tetragonal intermetallic Ni2PtCu (No. 139) / r2SCAN / absorption of a small sphere in water (400 to 700 nm): 15 μm²/μm³ / absorption of a small sphere in water (700 to 1350 nm): 3.1 μm²/μm³
RbPaCl14 (P1) / r2SCAN+rVV10 / computed least direct gap: 0.63 eV / computed band gap with spin-orbit coupling: 0.54 eV
cubic radium magnesium platinum oxide (Ra2MgPtO6) (No. 225) / r2SCAN / states at Fermi level with spin-orbit coupling: 0.23 per eV per atom
tetragonal intermetallic TiCo6Ga (No. 123) / r2SCAN / log moment slope with log volume: 0.92 / hydrostatic bulk modulus: 184 GPa
monoclinic MnCoLaSrO6 (No. 8) / r2SCAN+U / electron mass (at 2° from c): 6.8 m_e / electron mass (along b): 6.9 m_e / electron mass (at 2° from the normal to the bc plane): 43 m_e
monoclinic C3H7N11O2 (No. 9) / r2SCAN+rVV10 / mean Bader charge (C): 1.54 e / mean Bader charge (H): 0.50 e / mean Bader charge (O): -0.56 e / mean Bader charge (N): -0.63 e
hexagonal hafnium titanium cobalt arsenide (Hf3Ti3CoAs2) (No. 189) / r2SCAN / field gradient Vzz (Hf): -14.3 ×10²¹ V/m² / field gradient's asymmetry (Hf): 0.82 / quadrupole coupling size (Hf): 1165 MHz / highest NQR line (Hf): 232 MHz / field gradient Vzz (Ti): -2.01 ×10²¹ V/m² / field gradient's asymmetry (Ti): 0.60
triclinic cerium platinum antimonide (CePt5Sb) (No. 2) / r2SCAN / field gradient Vzz (Sb): -25.9 ×10²¹ V/m² / field gradient's asymmetry (Sb): 0.04 / quadrupole coupling size (Sb): 340 MHz / highest NQR line (Sb): 102 MHz